{"compound": "Fm-3m KCl(100) on Fm-3m SnTe(100), fit 2", "method": "r2SCAN+rVV10", "interfacial work of separation [J/m^2]": 0.236, "minimum atom–atom distance between film and substrate [Å]": 3.18, "interface dipole (ID) [eV]": -0.531}
{"compound": "Fm3̄m YSe(100)/R3̄m RbTmO₂(101̄1) interface, coincidence cell 2", "method": "r2SCAN+rVV10 with HSE06 band edges", "remark": "this method failed a lab check: a barrier's change between two metals on one substrate; 4f levels left out", "electron injection barrier [eV]": 0.585, "hole injection barrier [eV]": 4.53}
{"compound": "WSSe on BiOBr", "method": "r2SCAN+rVV10", "E_b [meV Å⁻²]": 14.0, "interlayer spacing [Å]": 3.53, "interfacial dipole shift [eV]": 0.0285}
{"compound": "Fm-3m Pt(111) on Fdd2 Sr3P4(010)", "method": "r2SCAN+rVV10", "remark": "this method failed a lab check: work of separation", "interfacial work of separation [J/m^2]": 2.24}
{"compound": "I4̄2d CuGaTe₂(110)/F4̄3m ZnTe(110) heterojunction", "method": "r2SCAN+rVV10 with HSE06 band edges", "barrier height for holes going from CuGaTe₂ to ZnTe [eV]": 0.416, "barrier height for electrons going from ZnTe to CuGaTe₂ [eV]": -0.418}
{"compound": "Fm3̄m SnTe(110)/I4̄2d CuInSe₂(101) stack", "method": "r2SCAN+rVV10", "interfacial work of separation [J/m^2]": 0.523, "minimum atom–atom distance between film and substrate [Å]": 2.76, "interface dipole (ID) [eV]": -0.574}
{"compound": "Pm3̄m CuAu₃(110)/P4/mmm MnIr(110) stack", "method": "r2SCAN+rVV10", "interfacial work of separation [J/m^2]": 3.68, "minimum atom–atom distance between film and substrate [Å]": 2.54, "interfacial contact potential [eV]": -0.112}
{"compound": "Ga₀.₅₆₂₅Al₀.₄₃₇₅As/AlP₀.₄₃₇₅As₀.₅₆₂₅ heterostructure on AlAs₀.₃₁₂₅P₀.₆₈₇₅(001)", "method": "HSE06 + spin-orbit coupling", "barrier height for electrons going from Ga0.5625Al0.4375As to AlP0.4375As0.5625 [eV]": -0.388, "barrier height for holes going from Ga0.5625Al0.4375As to AlP0.4375As0.5625 [eV]": 0.604, "calculated band gap of Ga0.5625Al0.4375As [eV]": 1.74, "calculated band gap of AlP0.4375As0.5625 [eV]": 1.96}
{"compound": "I4₁/amd Sn(110)/P4₂/mnm RuO₂(110) stack, coincidence cell 3", "method": "r2SCAN+rVV10", "interfacial work of separation [J/m^2]": 1.81, "minimum atom–atom distance between film and substrate [Å]": 2.01, "interfacial contact potential [eV]": -0.925}
{"compound": "Fm3̄m Cs₂PbCl₆(111)/R3̄m Sb₂Te₂Se(0001) heterojunction", "method": "r2SCAN+rVV10 with HSE06 band edges", "barrier height for holes going from Cs₂PbCl₆ to Sb₂Te₂Se [eV]": -2.39, "barrier height for electrons going from Sb₂Te₂Se to Cs₂PbCl₆ [eV]": -0.171}
{"compound": "P3̄m1 CaMg₂Sb₂(0001)/R3̄c Al₂O₃(011̄2) stack, coincidence cell 3", "method": "r2SCAN+rVV10", "interfacial work of separation [J/m^2]": 0.986, "minimum atom–atom distance between film and substrate [Å]": 2.02, "interface dipole (ID) [eV]": -0.0293}
{"compound": "P4/nmm SrHCl(001)/P6₃/mmc Li₃P(101̄1) stack", "method": "r2SCAN+rVV10", "interfacial work of separation [J/m^2]": 0.542, "minimum atom–atom distance between film and substrate [Å]": 2.36, "interface dipole (ID) [eV]": 0.470}
{"compound": "C2/m MgV₂O₆(001)/R3̄c GaF₃(011̄2) heterojunction", "method": "r2SCAN+rVV10 with HSE06 band edges", "barrier height for holes going from MgV₂O₆ to GaF₃ [eV]": 3.49, "barrier height for electrons going from GaF₃ to MgV₂O₆ [eV]": -0.295}
{"compound": "Pm3̄m HoTl(110)/Im3̄m W(110) stack", "method": "r2SCAN+rVV10", "interfacial work of separation [J/m^2]": 3.37, "minimum atom–atom distance between film and substrate [Å]": 2.90, "interfacial contact potential [eV]": -1.08}
{"compound": "Pt(111) on YPO4(100) (zircon structure)", "method": "r2SCAN+rVV10", "remark": "this method failed a lab check: a work of adhesion's change between two substrates", "interfacial work of separation [J/m^2]": 0.820, "adhesion work (no more than twice the surface energy of the metal) [J/m^2]": 0.822, "wetting angle [degrees]": 128}
{"compound": "2L-Zr₂PTe₂", "method": "r2SCAN+rVV10", "out-of-plane interlayer force constant per unit area [GPa/nm]": 51.7, "in-plane interlayer spring constant per unit area (k_∥) [GPa/nm]": 19.1, "interlayer distance between facing atomic planes [Å]": 3.27}
{"compound": "Zn0.875Mg0.125O/Mg0.25Cd0.25Zn0.5O heterostructure on Zn0.875Mg0.125O(101̄0)", "method": "HSE06 + spin-orbit coupling", "barrier height for electrons going from Zn0.875Mg0.125O to Mg0.25Cd0.25Zn0.5O [eV]": -0.396, "calculated band gap of Zn0.875Mg0.125O [eV]": 2.74, "calculated band gap of Mg₀.₂₅Cd₀.₂₅Zn₀.₅O [eV]": 2.47}
{"compound": "BiAsO4", "space_group": "P21/c", "method": "r2SCAN", "in-plane strain for the best simple epitaxial match to the germanium (001) substrate [%]": 11.0}
{"compound": "I4/m Zr₅Te₄(100)/F4̄3m CdSe(110) interface", "method": "r2SCAN+rVV10 with HSE06 band edges", "remark": "this method failed a lab check: a barrier's change between two metals on one substrate", "electron injection barrier [eV]": -0.396, "hole injection barrier [eV]": 1.79}
{"compound": "I4₁/amd Sn(101)/P6̄2m Pd₂Si(0001) stack, coincidence cell 3", "method": "r2SCAN+rVV10", "interfacial work of separation [J/m^2]": 2.02, "minimum atom–atom distance between film and substrate [Å]": 2.68, "interfacial contact potential [eV]": -0.247}
{"compound": "TaSn", "space_group": "P213", "method": "r2SCAN", "B_0 [GPa]": 155}
{"compound": "Pm-3m LaSn3(100) on Fm-3m SrO(100)", "method": "r2SCAN+rVV10 with HSE06 band edges", "remark": "this method failed a lab check: a barrier's change between two metals on one substrate", "electron injection barrier [eV]": 0.957, "hole injection barrier [eV]": 3.82}
{"compound": "Cmcm Ta₃N₅(001)/P2₁/m PbTi₃O₇(100) stack", "method": "r2SCAN+rVV10", "interfacial work of separation [J/m^2]": 1.50, "minimum atom–atom distance between film and substrate [Å]": 2.01, "interface dipole (ID) [eV]": 1.82}
{"compound": "P6/mmm AlB₂(0001)/P3₁21 BeF₂(101̄0) stack", "method": "r2SCAN+rVV10", "minimum atom–atom distance between film and substrate [Å]": 1.80}